{"formula": "orthorhombic ordered Sc0.75In0.125Ga0.125N", "sg": "Immm", "xc": "DFT-HSE06", "remark": "doubtful: it includes the strain energy of another functional's geometry", "energy of mixing from Sc3InN4 and Sc3GaN4 in the Cmmm structure [meV/atom]": 7.552}